{"formula": "YGaSe2", "sg": "R-3m, rhombohedral", "xc": "HSE06", "heat of formation [eV atom⁻¹]": -1.43}
{"formula": "Ga4NP2Sb", "sg": "R3m, rhombohedral", "xc": "r2SCAN", "heat of formation [eV atom⁻¹]": -0.17}
{"formula": "Ni2Zn2Ge", "sg": "P-3m1, trigonal", "xc": "r2SCAN", "heat of formation [eV atom⁻¹]": -0.22}
{"formula": "Mg5HgO6", "sg": "P-6m2", "xc": "LDA", "heat of formation [eV atom⁻¹]": -2.65}
{"formula": "MoWSe3Te", "sg": "P3m1, trigonal", "xc": "HSE06+D3(BJ)", "heat of formation [eV atom⁻¹]": -0.57}
{"formula": "Sc4AsSb2Bi", "sg": "P2/m, monoclinic", "xc": "OFR2", "remark": "doubtful: it includes the strain energy of another functional's geometry", "heat of formation [eV atom⁻¹]": -1.07}
{"formula": "Ag2SrCdCl6", "sg": "R3, rhombohedral", "xc": "HSE06", "heat of formation [eV atom⁻¹]": -1.40}
{"formula": "Ba2SrSi6", "sg": "R-3, rhombohedral", "xc": "PBEsol", "heat of formation [eV atom⁻¹]": -0.42}
{"formula": "SnSi6C7", "sg": "I-4m2", "xc": "PBEsol", "heat of formation [eV atom⁻¹]": -0.07}
{"formula": "ScPb2TaO6", "sg": "Amm2, orthorhombic", "xc": "rev-vdW-DF2", "remark": "doubtful: it includes the strain energy of another functional's geometry", "heat of formation [eV atom⁻¹]": -2.56}
{"formula": "Hf2N", "sg": "I41/amd, tetragonal", "xc": "HSE06", "heat of formation [eV atom⁻¹]": -1.25}
{"formula": "GaAl6P6As", "sg": "R3m, rhombohedral", "xc": "r2SCAN", "heat of formation [eV atom⁻¹]": -0.70}